A C atom (in C5H8O2; bonded to 3 H and C; one of 2 alike) of reacted acetylacetone (enol) (turned into C6H11O2 (with CH3 from the slab, on Si)) on α-cristobalite SiO2(101) surface with 2.4 OSi(CH3)3 and 2.4 OH groups per nm² (at a coverage of 0.61/nm²) was studied in r2SCAN+rVV10 (remark: one of several forms of this termination; other products may be lower), where its interatomic distance between bonded C and H atoms equals 1.09 Å, its bond distance R(C–C) equals 1.49 Å and its height above the topmost non-hydrogen atom of the adsorbate-free surface equals -1.4 Å.